With rev-vdW-DF2//r²SCAN+rVV10, we obtain for the etch step (*Si)SiBr3 + Br(g) → *Si• + SiBr4(g) (Br• breaking the last Si-Si back bond; once the site has reacted with 2 HBr) on Si(111) whose top-layer Si atoms each carry one H (periodic surface cell, 1.15 nm² in area) (remark: r2SCAN+rVV10 missed its lab check on barriers; its electronic state is in doubt; semilocal DFT tends to lower or remove radicals' barriers; the path was followed in a higher electronic state) a transition-state energy relative to the adsorbed products of 2.41 eV.